First-principles data

## Pd₂TiO₆ (#162), in the unit cell of ZrPd₂O₆
PBEsol results
remark: without LO-TO splitting
highest optical phonon frequency at Γ: 604 cm-1

## Mo₄Ti₃ (#160)
PBEsol results
remark: without LO-TO splitting
highest optical phonon frequency at Γ: 277 cm-1

## Nb₄AsP₃ (#25), (001) in-plane biaxial strain of -4.5%
HSE06 results
remark: without LO-TO splitting
highest optical phonon frequency at Γ: 422 cm-1

## PdGe (P213), on the lattice of NiGe
HSE06 results
remark: without LO-TO splitting
highest optical phonon frequency at Γ: 293 cm-1